- cubic LaAlO3 in Pm-3m, electrons: r²SCAN + SOC thermopower at room temperature for a doping level of 1e+18 cm⁻³ -480 uV/K, thermopower at room temperature for a doping level of 1e+19 cm⁻³ -285 uV/K, thermopower at room temperature for a doping level of 1e+20 cm⁻³ -114 uV/K, thermopower at room temperature for a doping level of 1e+21 cm⁻³ -29 uV/K
- K4CdAs2 in R-3m, holes: HSE06 + SOC thermopower at room temperature for a doping level of 1e+18 cm⁻³ 738 uV/K, thermopower at room temperature for a doping level of 1e+19 cm⁻³ 540 uV/K, thermopower at room temperature for a doping level of 1e+20 cm⁻³ 343 uV/K, thermopower at room temperature for a doping level of 1e+21 cm⁻³ 150 uV/K
- rock-salt NY in #225, electrons as charge carriers: HSE06 + SOC thermopower at room temperature for a doping level of 1e+18 cm⁻³ -442 uV/K, thermopower at room temperature for a doping level of 1e+19 cm⁻³ -248 uV/K, thermopower at room temperature for a doping level of 1e+20 cm⁻³ -89 uV/K, thermopower at room temperature for a doping level of 1e+21 cm⁻³ -22 uV/K
- BaSi2O2N2 in Pbcn, holes: r²SCAN + SOC thermopower at room temperature for a doping level of 1e+18 cm⁻³ 592 uV/K, thermopower at room temperature for a doping level of 1e+19 cm⁻³ 395 uV/K, thermopower at room temperature for a doping level of 1e+20 cm⁻³ 207 uV/K, thermopower at room temperature for a doping level of 1e+21 cm⁻³ 79 uV/K
- Na3BiO(OH)4·2H2O in #2, p-type conduction: HSE06 + SOC (remark: The holes are so heavy that they may hop rather than move in bands, which the calculation assumes) thermopower at room temperature for a doping level of 1e+18 cm⁻³ 753 uV/K, thermopower at room temperature for a doping level of 1e+19 cm⁻³ 554 uV/K, thermopower at room temperature for a doping level of 1e+20 cm⁻³ 355 uV/K, thermopower at room temperature for a doping level of 1e+21 cm⁻³ 151 uV/K
- Na2OsO4 in P-62m, holes: r²SCAN + SOC (remark: The undoped crystal's own electrons and holes change the coefficient by 10 μV/K or more up to 10¹⁹ per cm³ at 600 K and up to 10²⁰ at 900 K, and the second set's often at heavier doping and lower temperature too. Those values hang on the gap, and on giving electrons and holes the same relaxation time. r2SCAN usually makes a gap too narrow. HSE06 gives these bands a gap of 1.79 eV) thermopower at room temperature for a doping level of 1e+18 cm⁻³ 728 uV/K, thermopower at room temperature for a doping level of 1e+19 cm⁻³ 530 uV/K, thermopower at room temperature for a doping level of 1e+20 cm⁻³ 334 uV/K, thermopower at room temperature for a doping level of 1e+21 cm⁻³ 149 uV/K
- AlSiY in #63, electrons as charge carriers: r²SCAN + SOC (remark: The undoped crystal's own electrons and holes change the coefficient by 10 μV/K or more up to 10²¹ per cm³ at 300 K, up to 10²¹ at 600 K and up to 10²¹ at 900 K, and the second set's often at heavier doping and lower temperature too. Those values, of which some even have their sign reversed, hang on the overlap, and on giving electrons and holes the same relaxation time. r2SCAN can close a real gap) thermopower at room temperature for a doping level of 1e+18 cm⁻³ 4 uV/K, thermopower at room temperature for a doping level of 1e+19 cm⁻³ 4 uV/K, thermopower at room temperature for a doping level of 1e+20 cm⁻³ 5 uV/K, thermopower at room temperature for a doping level of 1e+21 cm⁻³ 5 uV/K
- As2BaNb2O11 in #166, electrons as charge carriers: r²SCAN + SOC thermopower at room temperature for a doping level of 1e+18 cm⁻³ -520 uV/K, thermopower at room temperature for a doping level of 1e+19 cm⁻³ -321 uV/K, thermopower at room temperature for a doping level of 1e+20 cm⁻³ -127 uV/K, thermopower at room temperature for a doping level of 1e+21 cm⁻³ -101 uV/K
- B2O5Sr2 in #14, p-type conduction: HSE06 + SOC thermopower at room temperature for a doping level of 1e+18 cm⁻³ 716 uV/K, thermopower at room temperature for a doping level of 1e+19 cm⁻³ 517 uV/K, thermopower at room temperature for a doping level of 1e+20 cm⁻³ 318 uV/K, thermopower at room temperature for a doping level of 1e+21 cm⁻³ 112 uV/K
- AsBaS2 in #14, p-type conduction: r²SCAN + SOC thermopower at room temperature for a doping level of 1e+18 cm⁻³ 656 uV/K, thermopower at room temperature for a doping level of 1e+19 cm⁻³ 458 uV/K, thermopower at room temperature for a doping level of 1e+20 cm⁻³ 259 uV/K, thermopower at room temperature for a doping level of 1e+21 cm⁻³ 70 uV/K
- SSiTe in #14, p-type conduction: HSE06 + SOC thermopower at room temperature for a doping level of 1e+18 cm⁻³ 682 uV/K, thermopower at room temperature for a doping level of 1e+19 cm⁻³ 484 uV/K, thermopower at room temperature for a doping level of 1e+20 cm⁻³ 288 uV/K, thermopower at room temperature for a doping level of 1e+21 cm⁻³ 115 uV/K
- DyIS in #59, p-type conduction: HSE06 thermopower at room temperature for a doping level of 1e+18 cm⁻³ 576 uV/K, thermopower at room temperature for a doping level of 1e+19 cm⁻³ 378 uV/K, thermopower at room temperature for a doping level of 1e+20 cm⁻³ 192 uV/K, thermopower at room temperature for a doping level of 1e+21 cm⁻³ 56 uV/K
- Mg6S8Zr in #225, p-type conduction: HSE06 + SOC thermopower at room temperature for a doping level of 1e+18 cm⁻³ 620 uV/K, thermopower at room temperature for a doping level of 1e+19 cm⁻³ 422 uV/K, thermopower at room temperature for a doping level of 1e+20 cm⁻³ 232 uV/K, thermopower at room temperature for a doping level of 1e+21 cm⁻³ 89 uV/K
- YZnSn in P63/mmc, electrons: HSE06 + SOC thermopower at room temperature for a doping level of 1e+18 cm⁻³ -12 uV/K, thermopower at room temperature for a doping level of 1e+19 cm⁻³ -12 uV/K, thermopower at room temperature for a doping level of 1e+20 cm⁻³ -12 uV/K, thermopower at room temperature for a doping level of 1e+21 cm⁻³ -9 uV/K
- BiAlF6 in R-3, electrons: HSE06 + SOC (remark: The electrons are so heavy that they may hop rather than move in bands, which the calculation assumes) thermopower at room temperature for a doping level of 1e+18 cm⁻³ -775 uV/K, thermopower at room temperature for a doping level of 1e+19 cm⁻³ -577 uV/K, thermopower at room temperature for a doping level of 1e+20 cm⁻³ -379 uV/K, thermopower at room temperature for a doping level of 1e+21 cm⁻³ -186 uV/K
- CaO8Zn7 in #156, p-type conduction: HSE06 + SOC thermopower at room temperature for a doping level of 1e+18 cm⁻³ 686 uV/K, thermopower at room temperature for a doping level of 1e+19 cm⁻³ 488 uV/K, thermopower at room temperature for a doping level of 1e+20 cm⁻³ 294 uV/K, thermopower at room temperature for a doping level of 1e+21 cm⁻³ 124 uV/K
- BaSrMgAs2 in Cmc21, holes: HSE06 + SOC thermopower at room temperature for a doping level of 1e+18 cm⁻³ 435 uV/K, thermopower at room temperature for a doping level of 1e+19 cm⁻³ 249 uV/K, thermopower at room temperature for a doping level of 1e+20 cm⁻³ 121 uV/K, thermopower at room temperature for a doping level of 1e+21 cm⁻³ 38 uV/K
- GeInTe3 in #148, p-type conduction: HSE06 + SOC thermopower at room temperature for a doping level of 1e+18 cm⁻³ 418 uV/K, thermopower at room temperature for a doping level of 1e+19 cm⁻³ 229 uV/K, thermopower at room temperature for a doping level of 1e+20 cm⁻³ 98 uV/K, thermopower at room temperature for a doping level of 1e+21 cm⁻³ 49 uV/K
- BaBiO6SbSr in #146, p-type conduction: r²SCAN + SOC thermopower at room temperature for a doping level of 1e+18 cm⁻³ 654 uV/K, thermopower at room temperature for a doping level of 1e+19 cm⁻³ 456 uV/K, thermopower at room temperature for a doping level of 1e+20 cm⁻³ 262 uV/K, thermopower at room temperature for a doping level of 1e+21 cm⁻³ 86 uV/K
- Ag8F6S in #148, p-type conduction: r²SCAN + SOC (remark: The undoped crystal's own electrons and holes change the coefficient by 10 μV/K or more up to 10¹⁸ per cm³ at 300 K, up to 10²⁰ at 600 K and up to 10²⁰ at 900 K, and the second set's often at heavier doping and lower temperature too. Those values, of which some even have their sign reversed, hang on the gap, and on giving electrons and holes the same relaxation time. r2SCAN usually makes a gap too narrow. HSE06 gives these bands a gap of 1.08 eV) thermopower at room temperature for a doping level of 1e+18 cm⁻³ 619 uV/K, thermopower at room temperature for a doping level of 1e+19 cm⁻³ 462 uV/K, thermopower at room temperature for a doping level of 1e+20 cm⁻³ 272 uV/K, thermopower at room temperature for a doping level of 1e+21 cm⁻³ 120 uV/K
- Rb2U3O8(TeO3)2 in P-1, holes: HSE06 + SOC thermopower at room temperature for a doping level of 1e+18 cm⁻³ 630 uV/K, thermopower at room temperature for a doping level of 1e+19 cm⁻³ 432 uV/K, thermopower at room temperature for a doping level of 1e+20 cm⁻³ 240 uV/K, thermopower at room temperature for a doping level of 1e+21 cm⁻³ 75 uV/K
- InAsO3 in R3m, electrons: r²SCAN + SOC thermopower at room temperature for a doping level of 1e+18 cm⁻³ -403 uV/K, thermopower at room temperature for a doping level of 1e+19 cm⁻³ -212 uV/K, thermopower at room temperature for a doping level of 1e+20 cm⁻³ -68 uV/K
- O2SeSm2 in #164, p-type conduction: r²SCAN + SOC thermopower at room temperature for a doping level of 1e+18 cm⁻³ 484 uV/K, thermopower at room temperature for a doping level of 1e+19 cm⁻³ 290 uV/K, thermopower at room temperature for a doping level of 1e+20 cm⁻³ 125 uV/K, thermopower at room temperature for a doping level of 1e+21 cm⁻³ 37 uV/K
- Al7N8Y in #8, p-type conduction: r²SCAN + SOC (remark: The holes are so heavy that they may hop rather than move in bands, which the calculation assumes) thermopower at room temperature for a doping level of 1e+18 cm⁻³ 743 uV/K, thermopower at room temperature for a doping level of 1e+19 cm⁻³ 545 uV/K, thermopower at room temperature for a doping level of 1e+20 cm⁻³ 348 uV/K, thermopower at room temperature for a doping level of 1e+21 cm⁻³ 157 uV/K
- FeNb2PtSn2 in #122, electrons as charge carriers: r²SCAN + SOC (remark: The undoped crystal's own electrons and holes change the coefficient by 10 μV/K or more up to 10¹⁸ per cm³ at 600 K and up to 10¹⁹ at 900 K, and the second set's often at heavier doping and lower temperature too. Those values hang on the gap, and on giving electrons and holes the same relaxation time. HSE06 gives these bands a gap of 1.08 eV) thermopower at room temperature for a doping level of 1e+18 cm⁻³ -458 uV/K, thermopower at room temperature for a doping level of 1e+19 cm⁻³ -264 uV/K, thermopower at room temperature for a doping level of 1e+20 cm⁻³ -102 uV/K, thermopower at room temperature for a doping level of 1e+21 cm⁻³ -21 uV/K
- BCu2InS4 in #82, electrons as charge carriers: r²SCAN + SOC thermopower at room temperature for a doping level of 1e+18 cm⁻³ -308 uV/K, thermopower at room temperature for a doping level of 1e+19 cm⁻³ -132 uV/K, thermopower at room temperature for a doping level of 1e+20 cm⁻³ -38 uV/K
- GaO3Sc in #194, electrons as charge carriers: HSE06 + SOC thermopower at room temperature for a doping level of 1e+18 cm⁻³ -370 uV/K, thermopower at room temperature for a doping level of 1e+19 cm⁻³ -182 uV/K, thermopower at room temperature for a doping level of 1e+20 cm⁻³ -57 uV/K
- AgAlSeTe in #9, electrons as charge carriers: r²SCAN + SOC thermopower at room temperature for a doping level of 1e+18 cm⁻³ -254 uV/K, thermopower at room temperature for a doping level of 1e+19 cm⁻³ -94 uV/K, thermopower at room temperature for a doping level of 1e+20 cm⁻³ -25 uV/K
- B2F8Mg in #12, p-type conduction: HSE06 + SOC (remark: The holes are so heavy that they may hop rather than move in bands, which the calculation assumes) thermopower at room temperature for a doping level of 1e+18 cm⁻³ 794 uV/K, thermopower at room temperature for a doping level of 1e+19 cm⁻³ 596 uV/K, thermopower at room temperature for a doping level of 1e+20 cm⁻³ 398 uV/K, thermopower at room temperature for a doping level of 1e+21 cm⁻³ 198 uV/K
- B6Ba7O18Pd in #148, p-type conduction: r²SCAN + SOC (remark: The holes are so heavy that they may hop rather than move in bands, which the calculation assumes) thermopower at room temperature for a doping level of 1e+18 cm⁻³ 749 uV/K, thermopower at room temperature for a doping level of 1e+19 cm⁻³ 550 uV/K, thermopower at room temperature for a doping level of 1e+20 cm⁻³ 351 uV/K, thermopower at room temperature for a doping level of 1e+21 cm⁻³ 149 uV/K
- F8SiSn2 in #12, p-type conduction: r²SCAN + SOC thermopower at room temperature for a doping level of 1e+18 cm⁻³ 739 uV/K, thermopower at room temperature for a doping level of 1e+19 cm⁻³ 541 uV/K, thermopower at room temperature for a doping level of 1e+20 cm⁻³ 343 uV/K, thermopower at room temperature for a doping level of 1e+21 cm⁻³ 148 uV/K
- CsPO2F2 in Pnma, electrons: r²SCAN + SOC thermopower at room temperature for a doping level of 1e+18 cm⁻³ -410 uV/K, thermopower at room temperature for a doping level of 1e+19 cm⁻³ -218 uV/K, thermopower at room temperature for a doping level of 1e+20 cm⁻³ -71 uV/K